tetragonal FeCo2Pt (P4/mmm, no. 123) was studied in r2SCAN meta-GGA, where its density of states within about 0.2 eV of the Fermi level equals 0.700 states/eV per atom, its mean Fermi velocity equals 4.203 10⁵ m/s, its spin polarisation near the Fermi level equals -67.32 % and its largest spin moment on one atom equals 3.167 μB.
Within MS-B86bl, rhombohedral Pb3CdSnS5 (R3m, no. 160) is found to have a theoretical band gap of 0.52 eV.
Within HSE06 hybrid DFT, cubic CaMgGe (F-43m, no. 216) is found to have a theoretical band gap of 1.09 eV.
Within DFT (PBEsol), rhombohedral CdPtF6 (R-3, no. 148) is found to have a lowest optical phonon at the zone centre (negative if imaginary) of 110.5 cm⁻¹.
Within DFT (PBEsol), CaMg2Sb2 (P-3m1) (+1% biaxial strain in the (0001) plane) is found to have an energy relative to the unstrained cell of 1.614 meV/atom and a mean in-plane stress, positive in tension of 0.934 GPa.
tetragonal Mo2Ag2Cu (I4mm, no. 107) (uniaxial ε_[001] = +2.4%, ε⊥ = 0) was studied in r2SCAN meta-GGA, where its mean distance to the nearest neighbour equals 2.665 Å, its shortest distance from Cu to its first shell of neighbours equals 2.665 Å and its longest distance from Cu to its first shell of neighbours equals 2.787 Å.
Within r2SCAN meta-GGA, ZnTiN2 (I-42d) is found to have a volume of 12.0 Å³/atom.
Within DFT (PBEsol), monoclinic Rb4RhO4 (C2/m, no. 12) is found to have a volume of 20.8 Å³/atom.